- α-ThC2 (space group C2/c), (10-1) surface: r2SCAN vacuum work function 2.25 eV; vs observed: ThC2 (C2/c): work function = 3.5 eV (thermionic)
- rhombohedral Li₂Ga₃SbO₈ (space group R3̄m): DD-r²SCANH with spin-orbit coupling excess of the smallest direct bandgap over the fundamental bandgap at the DD-r2SCANH level 0.06 eV
- Sr7PbBi2O2 (space group I4/mmm), no spin: r2SCAN mean atomic volume 30.0 Å³/atom
- Mn3Al (space group I4/mmm), (112) surface: RPBE RPBE ΔE_ads(*N) -0.93 eV